Computed values

Task: estimate the transition-state theory on optB88-vdW//r2SCAN+rVV10 result for the reaction [C4H9S]* + MoO2Cl2 → Cl* + [C4H9S]MoO2Cl at a full inhibitor layer of butanethiol (bound by BuSH + OH* → C4H9S* + H2O; 5.2 per nm²), less one molecule per cell, on amorphous InGaZnO$_{4}$ with 6.9×10¹⁴ OH/cm² (surface cell area 1.16 nm², p = 10 Pa) (remark: not checked against measurements; an unconfirmed saddle; one patch of a glass that a learned potential made; the separated products may be too high; the slab has a lower form; with estimated vibrations).
Answer: log10 of the net rate per site in s⁻¹ at 250 °C, ignoring competing reactions 2.5, log10 of the net rate per site in s⁻¹ at 400 °C, ignoring competing reactions 2.7 and log10 of the net rate per site in s⁻¹ at 550 °C, ignoring competing reactions 2.4